At the the study of a molecule's splitting in DFT (r2SCAN, on a path from the gas that only a learned potential relaxed) level, an orthorhombic Ru2LiB2(010) slab [Cmmm] (remark: on the Li side of (010)) shows a r2SCAN H2O(g) dissociative chemisorption barrier of 0.00 eV.

At the r2SCAN meta-GGA level, a tetragonal HgAg2SiTe4(102) slab [I-42m] (remark: on (102), with the saddle 0.25 eV below the gas) shows a r2SCAN H2O(g) dissociative chemisorption barrier of 0.00 eV.

At the r2SCAN meta-GGA level, a tetragonal La2CaSb2(001) slab [I4/mmm] (remark: on the La side of (001), with the saddle 0.15 eV below the gas) shows a r2SCAN H2O(g) dissociative chemisorption barrier of 0.00 eV.

According to r2SCAN meta-GGA, an orthorhombic PtNi4La(010) slab [Cmmm] (remark: on the LaPt side of (010), with the saddle 0.79 eV below the gas) has a r2SCAN H2O(g) dissociative chemisorption barrier of 0.00 eV.

At the r2SCAN meta-GGA level, a tetragonal BiIn2Ca(001) slab [P4/mmm] (remark: on the CaBi side of (001), O next to Ca, H to Bi and Ca) shows a r2SCAN H2O(g) dissociative chemisorption barrier of 0.21 eV, a ΔE‡_diss(H2O*, r²SCAN) of 0.97 eV and an E_TS for H2O dissociation in r2SCAN of 0.206 eV.

At the r2SCAN meta-GGA level, an orthorhombic Sn4In2NiY2(010) slab [Cmmm] (remark: on the Y side of (010), with the saddle 0.15 eV below the gas) shows a r2SCAN H2O(g) dissociative chemisorption barrier of 0.00 eV.

According to r2SCAN meta-GGA, an orthorhombic Sn7Rh2Sr3(151) slab [Cmmm] (remark: on (151), with the saddle 0.18 eV below the gas) has a r2SCAN H2O(g) dissociative chemisorption barrier of 0.00 eV.

According to r2SCAN meta-GGA, a tetragonal Zr5BN4(001) slab [I4/m] (remark: on (001), with the saddle 0.51 eV below the gas) has a r2SCAN H2O(g) dissociative chemisorption barrier of 0.00 eV.

At the r2SCAN meta-GGA level, a hexagonal Ni5Lu(10-10) slab [P6/mmm] (remark: on the LuNi side of (10−10), with the saddle 0.78 eV below the gas) shows a r2SCAN H2O(g) dissociative chemisorption barrier of 0.00 eV.

According to r2SCAN meta-GGA, a tetragonal AgCu8(001) slab [I4/mmm] (remark: on the Cu side of (001), nearest to Cu) has a r2SCAN H2O(g) dissociative chemisorption barrier of 0.45 eV, a ΔE‡_diss(H2O*, r²SCAN) of 0.80 eV, an E_TS for H2O dissociation in r2SCAN of 0.45 eV and a final-state energy for H2O dissociation onto adjacent sites (r2SCAN) of -0.50 eV.

At the r2SCAN meta-GGA level, a monoclinic Ga3CoSc3(20-1) slab [C2/m] (remark: on (20−1), with the saddle 0.67 eV below the gas) shows a r2SCAN H2O(g) dissociative chemisorption barrier of 0.00 eV.

At the r2SCAN meta-GGA level, the (011) surface of Sc6CoRu5 [Immm] (remark: on (011), with the saddle 0.83 eV below the gas) shows a r2SCAN H2O(g) dissociative chemisorption barrier of 0.00 eV.

According to r2SCAN meta-GGA, the (110) surface of Ta8Sn [I4/mmm] (remark: on the Ta side of (110), with the saddle 0.61 eV below the gas) has a r2SCAN H2O(g) dissociative chemisorption barrier of 0.00 eV.

At the r2SCAN meta-GGA level, an orthorhombic Rh5Ti3(041) slab [Pbam] (remark: on (041), with the saddle 0.74 eV below the gas) shows a r2SCAN H2O(g) dissociative chemisorption barrier of 0.00 eV.

At the r2SCAN meta-GGA level, an orthorhombic TaTi2C3(130) slab [Immm] (remark: on (130), with the saddle 0.14 eV below the gas) shows a r2SCAN H2O(g) dissociative chemisorption barrier of 0.00 eV.

At the r2SCAN meta-GGA level, a tetragonal ZrHfC2(110) slab [P4/mmm] (remark: on (110), with the saddle 0.43 eV below the gas) shows a r2SCAN H2O(g) dissociative chemisorption barrier of 0.00 eV.

At the r2SCAN meta-GGA level, the (010) surface of Hf2TiN2 [C2/m] (remark: on (010), with the saddle 0.65 eV below the gas) shows a r2SCAN H2O(g) dissociative chemisorption barrier of 0.00 eV.

According to r2SCAN meta-GGA, a hexagonal Pd7B3(21-30) slab [P6_3mc] (remark: on (21−30), O next to B, H to Pd) has a r2SCAN H2O(g) dissociative chemisorption barrier of 0.19 eV, a ΔE‡_diss(H2O*, r²SCAN) of 0.74 eV, an E_TS for H2O dissociation in r2SCAN of 0.195 eV and a final-state energy for H2O dissociation onto adjacent sites (r2SCAN) of -1.24 eV.

According to r2SCAN meta-GGA, a tetragonal In6Ni4Dy(110) slab [I-42m] (remark: on the DyNi2In2 side of (110), with the saddle 0.62 eV below the gas) has a r2SCAN H2O(g) dissociative chemisorption barrier of 0.00 eV.

According to r2SCAN meta-GGA, a monoclinic Ti2Hf2C3(001) slab [C2/m] (remark: on (001), with the saddle 1.07 eV below the gas) has a r2SCAN H2O(g) dissociative chemisorption barrier of 0.00 eV.

At the r2SCAN meta-GGA level, the (110) surface of CeFe9Si4 [I4/mcm] (remark: on (110), with the saddle 0.44 eV below the gas) shows a r2SCAN H2O(g) dissociative chemisorption barrier of 0.00 eV.

According to r2SCAN meta-GGA, a tetragonal InLa4Te3(001) slab [I4/mmm] (remark: on the La2InTe side of (001), with the saddle 0.21 eV below the gas) has a r2SCAN H2O(g) dissociative chemisorption barrier of 0.00 eV.

According to r2SCAN meta-GGA, the (0001) surface of Hf2Sn2C [P-3m1] (remark: on (0001), next to Sn) has a r2SCAN H2O(g) dissociative chemisorption barrier of 0.69 eV, a ΔE‡_diss(H2O*, r²SCAN) of 0.79 eV, an E_TS for H2O dissociation in r2SCAN of 0.685 eV and a final-state energy for H2O dissociation onto adjacent sites (r2SCAN) of 0.07 eV.

According to r2SCAN meta-GGA, the (102) surface of Ru3Si [P4/mmm] (remark: on (102), next to Ru) has a r2SCAN H2O(g) dissociative chemisorption barrier of 0.28 eV, a ΔE‡_diss(H2O*, r²SCAN) of 0.77 eV, an E_TS for H2O dissociation in r2SCAN of 0.28 eV and a final-state energy for H2O dissociation onto adjacent sites (r2SCAN) of -0.90 eV.

According to r2SCAN meta-GGA, a monoclinic Zr3Hf5N2(001) slab [C2/m] (remark: on the HfZr side of (001)) has a r2SCAN H2O(g) dissociative chemisorption barrier of 0.00 eV.

At the r2SCAN meta-GGA level, a tetragonal PdNi2Hf2(201) slab [P4/mbm] (remark: on (201), with the saddle 0.79 eV below the gas) shows a r2SCAN H2O(g) dissociative chemisorption barrier of 0.00 eV.

At the r2SCAN meta-GGA level, the (102) surface of CdIn2GeAs4 [I-42m] (remark: on (102), with the saddle 0.08 eV below the gas) shows a r2SCAN H2O(g) dissociative chemisorption barrier of 0.00 eV.

According to r2SCAN meta-GGA, the (10-10) surface of YZr5 [P-62m] (remark: on the Zr side of (10−10), with the saddle 0.73 eV below the gas) has a r2SCAN H2O(g) dissociative chemisorption barrier of 0.00 eV.

At the r2SCAN meta-GGA level, the (0001) surface of rhombohedral Th2Fe7 [R-3m] (remark: on (0001), with the saddle 0.51 eV below the gas) shows a r2SCAN H2O(g) dissociative chemisorption barrier of 0.00 eV.

At the r2SCAN meta-GGA level, a tetragonal Ir2CrV(111) slab [P4/mmm] (remark: on (111)) shows a r2SCAN H2O(g) dissociative chemisorption barrier of 0.00 eV.

At the r2SCAN meta-GGA level, an orthorhombic SnCoY(101) slab [Pnma] (remark: on (101), with the saddle 0.72 eV below the gas) shows a r2SCAN H2O(g) dissociative chemisorption barrier of 0.00 eV.

At the r2SCAN meta-GGA level, a cubic nickel oxide(100) slab (remark: on (100), next to Ni) shows a r2SCAN H2O(g) dissociative chemisorption barrier of 2.17 eV, a ΔE‡_diss(H2O*, r²SCAN) of 2.78 eV, an E_TS for H2O dissociation in r2SCAN of 2.17 eV and a final-state energy for H2O dissociation onto adjacent sites (r2SCAN) of 1.88 eV.